Computed values

atomic boron adsorbed on iridium (211) with fluorine preadsorbed at 14.6 atoms/nm², 1.09 nm² cell by rev-vdW-DF2 (remark: the layer rearranges into a higher form than its reference, and a lower one may exist; an adsorbed state may be short-lived; the layer has a lower arrangement that the search missed) → nearest-neighbour B_ads–Ir_surf distance 1.98 Å